Calculated properties

Fe2SiO4 olivine by r2SCAN+U and HSE06 => ωLO,max 1020 cm^-1
HoNaSe2 in R-3m, no. 166 by r2SCAN and r2SCAN+rVV10 => ωLO,max 227 cm^-1
Ru3Ti2As2 in R3m, no. 160 by r2SCAN => ωLO,max 332 cm^-1
BiLaBa2O6 in C2/m, no. 12 by r2SCAN => ωLO,max 618 cm^-1
SnLa2S5 in Pbam, no. 55 by r2SCAN => ωLO,max 326 cm^-1
SrZrO3 in Imma by r2SCAN => ωLO,max 725 cm^-1
Ca3SeS2 in Immm, no. 71 by r2SCAN => ωLO,max 329 cm^-1
ZrSe3 in P2_1/m, no. 11 by r2SCAN and r2SCAN+rVV10 => ωLO,max 306 cm^-1
Sc2KF7 in Cmmm, no. 65 by r2SCAN => ωLO,max 651 cm^-1
K2MgMo2O8·2H2O in P-1 by r2SCAN => ωLO,max 3481 cm^-1
WHoB4 in Pbam, no. 55 by r2SCAN => ωLO,max 853 cm^-1
MnAg2F6 in P4_2/mnm, no. 136 by r2SCAN+U and HSE06 (remark: has imaginary modes) => ωLO,max 638 cm^-1
ZnSr2Sb2 in Cmc2_1, no. 36 by r2SCAN and r2SCAN+rVV10 => ωLO,max 183 cm^-1
AuLaBaSe3 in Cmcm, no. 63 by r2SCAN and r2SCAN+rVV10 => ωLO,max 198 cm^-1
zircon-type HoAsO4 by r2SCAN => ωLO,max 940 cm^-1
IrCa3O6 in P2_1/c, no. 14 by r2SCAN and PBEsol+U => ωLO,max 692 cm^-1
Mn2OF3 in Imma, no. 74 by r2SCAN+U and HSE06 => ωLO,max 687 cm^-1
clinopyroxene MgGeO3 in C2/c, no. 15 by r2SCAN => ωLO,max 900 cm^-1
RhCaBa3O6 in R-3c, no. 167 by PBEsol+U => ωLO,max 559 cm^-1
LaY3Sc4O12 in Pm by r2SCAN => ωLO,max 695 cm^-1
Li4P2O7 in P-1, no. 2 by r2SCAN => ωLO,max 1256 cm^-1
Ca2PdF6 in Cmce by r2SCAN => ωLO,max 576 cm^-1
MnRbBr3 in P6_3/mmc, no. 194 by r2SCAN+U+rVV10 and HSE06 => ωLO,max 220 cm^-1
Lu(CH3ON)2(HCO2)3 in C2, no. 5 by r2SCAN => ωLO,max 3555 cm^-1